Crystal, Space group, Theory, "Electron λ_inel (5 eV, G₀W₀) [nm]", Quasihole lifetime at 2 eV from one-shot GW [fs], Hole IMFP at 2 eV (G0W0) [nm]
LiZn3Se4, I-42m, G₀W₀@r2SCAN, 1.7, 0.7, 0.223